Calculated properties

formula & symmetry & system & theory & remark & result \\
\hline
Ba12Al14O33 & I-4 & - & the study of doping limits (r2SCAN, against HSE06's band edges) & - & p-type pinning level E$_{pin}$ − E$_{VBM}$ 1.17 eV \\
YZnAsO & P4/nmm & - & r2SCAN+rVV10 & - & bulk modulus 86 GPa \\
Sr$_3$Ga$_4$O$_9$ & P-1 & interstitial Na & a hydrogen-like model (on r2SCAN's band mass) & a hydrogen-like estimate & donor depth below E$_c$ 0.06 eV; energy separation between the deepest defect level and the nearest band edge 0.06 eV \\
Zn15Ge17As8P24 & P1 & no spin & r2SCANh & - & average volume per atom 20.6 Å^3/atom \\
IrGe & Pnma & (001) surface & DFT (r2SCAN) & - & specific surface energy 1.61 J/m^2 \\
MgRu$_2$O$_6$ & P4$_2$/mnm & - & r2SCAN+U & - & shear elastic modulus 87 GPa; Young's modulus 228 GPa \\
Sr$_{14}$Nb$_6$O$_{29}$ & P1 & NM calculation & hybrid DFT (HSE06) & - & average volume per atom 14.8 Å^3/atom \\
SnGeO$_4$(101) slab & P-42$_1$m & - & r2SCAN+rVV10 & - & ionisation energy I at the semilocal level 7.72 eV; EA (semi-local DFT) 5.82 eV \\
Sr$_{16}$Ni$_{15}$OsO$_{48}$ & Cm & - & r2SCAN+U & - & E$_{form}$ -1.88 eV atom⁻¹ \\
orthorhombic Cu$_3$Ge(001) slab & - & - & DFT (r2SCAN) & - & E$_{ads}$(F) from r2SCAN -0.20 eV \\
Ag$_7$CuZn$_{16}$Ga$_8$S$_{32}$ & I-42m & - & r2SCANh & - & calculated band-gap energy 2.55 eV \\
Sr$_3$Ga$_2$O$_6$ & R-3 & - & PBE0 & - & calculated smallest direct band-gap energy E$_g$,dir 5.19 eV; calculated SOC-corrected band gap 5.18 eV; density 4.64 g/cc; signed distance to the hull of all other phases (positive above) 45 meV atom⁻¹ \\
Ca$_{13}$Au$_7$ & R-3 & - & DFT (r2SCAN) & - & average volume per atom 33.5 Å^3/atom \\
Ba$_8$CaZn$_7$As$_8$F$_8$ & I-4m2 & - & r2SCANh & - & calculated band-gap energy 1.48 eV \\
Sr$_7$W$_4$O$_{19}$(401) slab & C2/m & - & DFT (r2SCAN) & - & specific surface energy 0.73 J/m^2 \\
ZnFeCrO$_4$ spinel(001) slab & Imma & - & r2SCAN+U & - & specific surface energy 1.48 J/m^2 \\